| Formula | Space group | System | Theory | Remark | Result |
|---|---|---|---|---|---|
| scandium zinc thallium carbide (ScZnTlC2) | P-4m2 | at p = 20 GPa | RPBE | - | calculated E_gap 0.00 eV |
| rubidium potassium hydride (RbKH2) | P4/mmm | - | PBE+SOC | - | effective mass of electrons 0.47 mₑ |
| Pb2Sn4Se3Te3 | P2/m | -3.6% biaxial strain parallel to (001), zero out-of-plane strain | HSE06 | - | calculated E_gap 0.00 eV |
| MnFePd3Ni3 intermetallic | Amm2 | - | PBE | - | distance from Mn to its farthest first-shell neighbor 2.714 Å |
| Cr2CoGa | Fm-3m | - | PBE | - | E_f 0.16 eV/atom |
| Ca3H2I4 | I4/mmm | at p = 6 GPa | r²SCAN | - | calculated smallest direct gap 2.405 eV |
| WS2 | - | sheet | LDA | - | E_vac − E_CBM 3.80 eV |
| PdFe intermetallic | R-3m | - | r²SCAN | not the ground state; doubtful: it includes the strain energy of another functional's geometry | E_f 0.08 eV/atom |
| L12 FeCu3 | Pm-3m | - | optB88-vdW | not the ground state; without LO-TO splitting | maximum zone-center phonon frequency (no LO-TO splitting) 240 cm^-1 |
| GeSi7 | Cm | - | Tersoff (force field) | - | V/N 20.3 A^3/atom |
| manganese iron nickel boride (Mn4FeNiB4) | C2/m | in the W4FeNiB4 lattice | PBE | - | electronic DOS in a window of about ±0.2 eV centered on the Fermi energy 0.642 states/eV per atom; spin polarization P close to the Fermi level -8.18 %; max. atomic spin moment ms 2.491 μ_B |
| HgGe2SnTe5 | P3m1 | - | rev-vdW-DF2 | - | V/N 28.7 A^3/atom |
| tantalum manganese boride (TaMnB4) | R3m | under biaxial strain of +2% in the (0001) plane | PBEsol | - | calculated E_gap 0.00 eV |
| Fe4Co3Mn intermetallic | P4/mmm | - | AM05 | - | E_f 0.03 eV/atom |
| rhombohedral BiFeO3 | R3c | - | LDA | - | calculated smallest direct gap 0.732 eV |
| cadmium manganese selenide (Cd3MnSe4) | Pmm2 | - | r2SCAN+rVV10 | - | mh* (harmonic average over directions) 0.340 mₑ; max. atomic spin moment ms 4.299 μ_B |